Computed values

[GLLB-SC] ordered Ga1.5Al0.5O3 (space group Cm), biaxial ε∥ = -0.5%, (100) plane: mean electron mass = 0.32 m_e
[GFN1-xTB (tight binding)] ordered Hf0.25Ti0.75O2 (space group Immm), uniaxially strained by +1.5% along [010] (remark: doubtful): mean electron mass = 1.99 m_e
[revPBE] CdMg2Ge3O6 (space group Cm): mean electron mass = 0.47 m_e
[r2SCAN+D3(BJ)] Zn2AsI (space group R3m): mean electron mass = 0.15 m_e
[PBEsol] Ge2Si (space group Imm2), at 2 GPa (remark: doubtful): mean electron mass = 0.26 m_e
[PBEsol] TiSi2O6 (space group C2) (remark: doubtful): mean electron mass = 5.77 m_e
[WC] TaBiCs4Cl12 (space group R-3m), biaxial ε∥ = +0.5%, (0001) plane (remark: doubtful): mean electron mass = 4.32 m_e
[r²SCAN] W4S5Se3 (space group Pm), +0.5% biaxial strain in the (001) plane: mean electron mass = 0.43 m_e